amorphous ZrO2 on amorphous Al2O3, O atom (bonded to 3 Zr at 2.04 to 2.21 Å; 2.0 Å from the defect's centre; 1.0 Å into the amorphous ZrO2 from the interface) at an O vacancy (charge +1; spin moment 1 μB; 1.8 Å into the amorphous ZrO2 from the interface) in a stack
functional: PBEsol ΔSCF on HSE06 geometries
remark: atoms' shifts narrowly missed their lab check; one small model of the interface; the mean of any spin-split line
core-level O 1s binding-energy shift (relative to the mean line inside the amorphous ZrO2 without the defect): 0.41 eV

amorphous GaZnO_x (Ga/Zn = 5/1), O atom (neighbours Ga at 1.85 Å (which has 4 O), Ga at 1.94 Å (4 O), Ga at 2.05 Å (5 O); H at 2.25 Å; 2.25 Å from the defect) at interstitial H (charge -1; as H on metal; nearest metals Zn at 1.6 Å, Ga at 1.8 Å, Ga at 2.7 Å, Ga at 2.8 Å and Ga at 2.8 Å)
functional: LAK ΔSCF on r²SCAN geometries
remark: not checked against measurements; a learned potential made the glass; usually not the lowest form at this charge; without the cell's charged background, about 0.2 eV higher per unit of positive charge
core-level O 1s binding-energy shift (relative to its element's mean in the defect-free film): -0.52 eV

SiO2(101) (α-cristobalite, 4.9 OCH3 nm⁻²), O atom (in HO2; bonded to H and O; donating an H bond to O) of reacted O2 (turned into HO2 (with H from the slab, on C)), surface concentration Γ = 0.61 nm⁻²
functional: r²SCAN ΔSCF on r²SCAN+rVV10 geometries
remark: not checked against measurements; other products may be lower; less sure, as electrons probably drifted into a level that the hole pulls down
core-level O 1s binding-energy shift (relative to O bonded to 2 H in gaseous H2O): -1.70 eV
final-state (screening) part of the O 1s shift (relative to O bonded to 2 H in gaseous H2O): -2.55 eV

amorphous Si3N4 terminated with 4.3 F and 4.3 NH per nm², O atom (in O2; bonded to O, and to Si of the surface) of reacted O2 (split into O (on N) and O (on Si)), surface concentration Γ = 0.86 nm⁻²
functional: HSE06 ΔSCF on r²SCAN+rVV10 geometries
remark: not checked against measurements; one small patch, and a learned potential made the glass; the surface is metastable, as it has a lower form; other products may be lower; less sure, as electrons probably drifted into a level that the hole pulls down
core-level O 1s binding-energy shift (relative to O bonded to 2 H in gaseous H2O): -3.58 eV

amorphous In-Ga-Zn-O (In:Ga:Zn = 10:1:1), O atom (neighbours Ga at 1.88 Å (which has 4 O), In at 2.17 Å (5 O), Zn at 2.25 Å (4 O), In at 2.33 Å (6 O); 2.38 Å from the defect) at an O vacancy holding one H (charge +1; as H on metal; the missing O was bonded to 2 Ga and 1 Zn; nearest metals Ga at 1.8 Å, Zn at 1.9 Å, Ga at 2.8 Å, Ga at 3.2 Å and In at 3.5 Å)
functional: r²SCAN ΔSCF
remark: not checked against measurements; a learned potential made the glass; without the cell's charged background, about 0.2 eV higher per unit of positive charge
core-level O 1s binding-energy shift (relative to its element's mean in the defect-free film): 0.62 eV

amorphous GaZnO_x (Ga/Zn = 1/1), O atom (neighbours Ga at 1.83 Å (which has 4 O), Zn at 1.92 Å (4 O), Zn at 2.00 Å (3 O); 3.23 Å from the defect) at an O vacancy (charge 0; the missing O was bonded to 4 Zn; nearest metals Zn at 1.8 Å, Zn at 1.8 Å, Zn at 1.9 Å, Zn at 3.0 Å and Ga at 3.3 Å)
functional: r²SCAN ΔSCF
remark: not checked against measurements; a learned potential made the glass
core-level O 1s binding-energy shift (relative to its element's mean in the defect-free film): -0.69 eV

W(110)–amorphous Al2O3–W(110) junction with O added at an areal density of 6.2 nm⁻², O atom (bonded to 4 Al at 1.83 to 2.09 Å; 4.0 Å from the defect's centre; 3.8 Å into the amorphous Al2O3 from the electrode's outer plane) at an O vacancy (3.8 Å into the amorphous Al2O3 from the electrode's outer plane) in a stack
functional: LAK ΔSCF on r²SCAN geometries
remark: atoms' shifts narrowly missed their lab check; one small model of the interface; the stack has a lower, rebuilt form; includes a wider rearrangement of the stack; a lower structure may be missing
core-level O 1s binding-energy shift (relative to the same atom without the defect): 0.86 eV

amorphous GaZnO_x (Ga/Zn = 2/1), O atom (neighbours Ga at 1.81 Å (which has 4 O), Ga at 1.87 Å (4 O), Zn at 2.05 Å (5 O); 3.09 Å from the defect) at an O vacancy holding one H (charge +1; as H on metal; the missing O was bonded to 3 Ga; nearest metals Ga at 1.7 Å, Ga at 2.1 Å, Ga at 3.0 Å, Ga at 3.0 Å and Zn at 3.1 Å)
functional: r²SCAN ΔSCF
remark: not checked against measurements; a learned potential made the glass; without the cell's charged background, about 0.2 eV higher per unit of positive charge
core-level O 1s binding-energy shift (relative to its element's mean in the defect-free film): 0.74 eV

amorphous In-Ga-Zn-O (In:Ga:Zn = 1:3:2), O atom (neighbours Ga at 1.84 Å (which has 3 O), Ga at 1.89 Å (4 O), Zn at 2.01 Å (4 O); 1.87 Å from the defect) at an O vacancy with one H 3.8 Å away (charge -1; as H on metal; the missing O was bonded to 3 Ga; the metals nearest to the vacant site are Ga at 1.4 Å, In at 2.1 Å, Zn at 2.4 Å, Ga at 3.3 Å and Ga at 3.4 Å)
functional: r²SCAN ΔSCF
remark: not checked against measurements; a learned potential made the glass; metals trap two of the electrons, and in HSE06 such forms are almost never as stable as charge +1; without the cell's charged background, about 0.2 eV higher per unit of positive charge
core-level O 1s binding-energy shift (relative to its element's mean in the defect-free film): -0.48 eV

amorphous Al2O3 layer between (001)-oriented TaN electrodes, O atom (bonded to 3 Al at 1.80 to 1.90 Å; 3.8 Å into the amorphous Al2O3 from the electrode's outer plane) in a stack
functional: r²SCAN ΔSCF
remark: atoms' shifts narrowly missed their lab check; one small model of the interface; the stack has a lower, rebuilt form; the shift's zero is unsure by a few tenths of an eV
core-level O 1s binding-energy shift (relative to the mean line 3 to 5.5 Å from the metal in the amorphous Al2O3): -0.61 eV

amorphous HfO2 on amorphous InGa3Zn2O8, O atom (bonded to 3 Hf at 2.02 to 2.29 Å; 2.1 Å from the defect's centre; 5.6 Å into the amorphous HfO2 from the other interface) at an O vacancy (charge +2; 5.8 Å into the amorphous HfO2 from the interface) in a stack
functional: PBEsol ΔSCF on HSE06 geometries
remark: atoms' shifts narrowly missed their lab check; one small model of the interface
core-level O 1s binding-energy shift (relative to the mean line inside the amorphous HfO2 without the defect): 0.41 eV
initial-state part of the O 1s shift (relative to the mean line inside the amorphous HfO2 without the defect): 0.46 eV
final-state (screening) part of the O 1s shift (relative to the mean line inside the amorphous HfO2 without the defect): -0.05 eV

SiO2 on Si(001) under 1.5% biaxial tension, O atom (bonded to 2 Si at 1.63 to 1.70 Å with an angle of 148°; 2.2 Å from the defect's centre; 1.8 Å into the Si from the interface) at a Si vacancy (charge 0; 2.1 Å into the Si from the interface) in a stack
functional: HSE06 ΔSCF
remark: atoms' shifts narrowly missed their lab check; one small model of the interface; atoms move off their sites; includes this model's interface dipole
core-level O 1s binding-energy shift (relative to the mean line inside the amorphous SiO2 without the defect): -1.90 eV